InGaSe₂ [P3̄m1], ultrathin sheet, thickness of 2 layers | PBE+D3(BJ) | IP: 5.5 eV
GeAsSe, ultrathin sheet | DFT (r2SCAN) | IP: 5.9 eV
MgZn₂O₃ [Imm2], (010) surface plane, 9.8 Å thick | HSE06@PBE | IP: 7.6 eV
HfZrSe₄ [P2/c], ultrathin sheet, thickness of 2 layers | rSCAN | IP: 6.0 eV
Al₂CS [P3m1], (112̄0) surface plane, 6.9 Å thick | DFT (PBEsol) | IP: 4.9 eV
CuPt-ordered In2AsSb [R3m], (11-20) surface, 6.7 Å film | DFT (PBEsol) | IP: 4.8 eV
Si₃Ge₂Sn [P3m1], (112̄0) surface plane, 8.1 Å layer with hydrogen surface passivation | revTPSS | IP: 4.6 eV
HfZrSnS₆, ultrathin sheet | DFT (r2SCAN) | IP: 6.8 eV
NaBS₂ [P2₁/c], (110) surface plane, 8.5 Å thick | SCAN | IP: 5.3 eV
Sc3AlN4 [C2/m], (010) surface, 7.7 Å film | optB88-vdW | IP: 3.4 eV
Sr₂TiSnO₆ [I4/m], (100) surface plane, 11.2 Å thick | DFT (PBE) | IP: 6.2 eV
As2Si3O9 [P63/m], sheet, 1 layer | hybrid DFT (HSE06) | IP: 7.8 eV
CdZnTe₂ [R3m], (112̄0) surface plane, 9.0 Å thick | PBEsol+D3(BJ) | IP: 5.3 eV
CsSbO₂ [C2/c], (001) surface plane, 7.1 Å thick | DFT (LDA) | IP: 4.6 eV
In₂PSb [P3m1], (112̄0) surface plane, 4.4 Å thick | DFT (PBEsol) | IP: 5.3 eV
β-GaS [P63/mmc], sheet, 1 layer | r²SCAN+rVV10 | IP: 6.6 eV; vs measured: GaS (P63/mmc): ionisation energy = 6.5 eV